Formula; System; Method; Remark; Result
monoclinic hafnia; Mo dopant on a Hf site, total magnetic moment 1 μB for q = +1 and 2 μB for q = 0; HISS; "the host also self-traps holes; such barriers missed their lab check, and real ones can be far lower"; Marcus barrier height for hole trapping at the defect with charge 0 0.72 eV
c-silicon; defect pair of substitutional Pt and the H interstitial, total magnetic moment 1 μB for q = 0 and 0 μB for q = -1; HISS; "the spin is unsure; other motions may carry the capture; the carrier changes its orbital on the way; such barriers missed their lab check, and real ones can be far lower"; Marcus electron-capture barrier, q = 0 0.26 eV
β-silicon nitride; Pd dopant on a Si site, total magnetic moment 3 μB for q = -1 and 2 μB for q = -2; DFT-r2SCAN; "the spin is unsure; such barriers missed their lab check, and real ones can be far lower"; "Marcus electron-capture barrier, q = -1 1.58 eV; Marcus barrier height for hole trapping at the defect with charge -2 0.92 eV"